{"formula": "MgO", "sg": "Fm-3m", "case": "Al on Mg's site next to interstitial H, in its lowest form at each charge", "xc": "hybrid DFT (HSE06)", "remark": "the pair may not be bound; not checked against measurements", "lowest principal elastic dipole moment at charge +2 and EF = Ev (positive sign: defect expands the lattice) [eV]": -1.3, "elastic dipole tensor, middle principal component, q = +2, EF at VBM, positive if the defect expands the lattice [eV]": 5.0, "largest principal elastic dipole component, q = +2, Fermi level referenced to and set at the VBM (positive sign for lattice dilation) [eV]": 5.0}
{"formula": "fluorite-type CoSi2", "sg": "Fm-3m", "case": "Ag on Co's site next to a vacancy of Co, in the lowest form on its migration path", "xc": "DFT-PBEsol", "remark": "not checked against measurements", "lowest principal value of the force dipole tensor (positive when it dilates the crystal) [eV]": 5.3, "second-largest principal component of the elastic dipole tensor (positive if the defect expands the lattice) [eV]": 8.4, "largest principal value of the elastic dipole tensor (positive for lattice expansion) [eV]": 9.0}
{"formula": "c-boron nitride", "case": "Si_B–Hᵢ, most stable configuration of each charge state", "xc": "DD-r2SCAN", "remark": "the pair may not be bound; not checked against measurements", "lowest principal elastic dipole moment at charge +2 and EF = Ev (positive sign: defect expands the lattice) [eV]": 21.9, "elastic dipole tensor, middle principal component, q = +2, EF at VBM, positive if the defect expands the lattice [eV]": 23.2, "largest principal elastic dipole component, q = +2, Fermi level referenced to and set at the VBM (positive sign for lattice dilation) [eV]": 42.6}
{"formula": "cubic gallium monoarsenide", "case": "Y_Ga–v_Ga, in the lowest-energy configuration along its migration path", "xc": "DFT (r2SCAN)", "remark": "this method missed its lab check", "lowest principal elastic dipole moment at charge -3 and EF = Ev (positive sign: defect expands the lattice) [eV]": -4.7, "elastic dipole tensor, middle principal component, q = -3, EF at VBM, positive if the defect expands the lattice [eV]": 3.4, "largest principal elastic dipole component, q = -3, Fermi level referenced to and set at the VBM (positive sign for lattice dilation) [eV]": 4.2}
{"formula": "fcc copper", "case": "Ti_Cu–v_Cu, in the lowest-energy configuration along its migration path", "xc": "DFT-PBEsol", "remark": "a rival form or path lies close; this method missed its lab check", "lowest principal value of the force dipole tensor (positive when it dilates the crystal) [eV]": -1.8, "second-largest principal component of the elastic dipole tensor (positive if the defect expands the lattice) [eV]": 0.6, "largest principal value of the elastic dipole tensor (positive for lattice expansion) [eV]": 1.8}
{"formula": "bixbyite yttrium sesquioxide", "case": "Cl_O center, most stable configuration of each charge state", "xc": "DFT (r2SCAN)", "remark": "the supercell may bias an open shell's anisotropy; not checked against measurements", "lowest principal elastic dipole moment at charge -1 and EF = Ev (positive sign: defect expands the lattice) [eV]": 11.0, "elastic dipole tensor, middle principal component, q = -1, EF at VBM, positive if the defect expands the lattice [eV]": 14.4, "largest principal elastic dipole component, q = -1, Fermi level referenced to and set at the VBM (positive sign for lattice dilation) [eV]": 21.2}
{"formula": "wurtzite beryllium monoxide", "sg": "P6₃mc", "case": "v_O–Hᵢ, most stable configuration of each charge state", "xc": "DD-r2SCAN", "remark": "not checked against measurements", "lowest principal elastic dipole moment at charge -3 and EF = Ev (positive sign: defect expands the lattice) [eV]": 17.1, "elastic dipole tensor, middle principal component, q = -3, EF at VBM, positive if the defect expands the lattice [eV]": 20.2, "largest principal elastic dipole component, q = -3, Fermi level referenced to and set at the VBM (positive sign for lattice dilation) [eV]": 33.0}
{"formula": "4H-carborundum", "sg": "P6₃mc", "case": "B_Si–Fᵢ, most stable configuration of each charge state", "xc": "DD-r2SCAN", "remark": "not checked against measurements", "lowest principal elastic dipole moment at charge 0 (positive sign: defect expands the lattice) [eV]": -6.4, "intermediate eigenvalue of the elastic dipole tensor in charge state 0 (positive for lattice expansion) [eV]": -4.4, "highest principal component of the elastic dipole tensor, P_max (charge state 0, positive for expansion of the host) [eV]": 28.0}